Calculated properties

| compound | symmetry | case | method | remark | largest shift of a host atom [Å] |
|---|---|---|---|---|---|
| Br2ITi | No. 38 | neutral O_i defect, 32-atom simulation cell | r2SCAN+D3(BJ) | - | 1.370 |
| Rb2CoSe2 | Ibam | neutral Co interstitial, 30-atom cell | r2SCAN | not the ground state | 1.068 |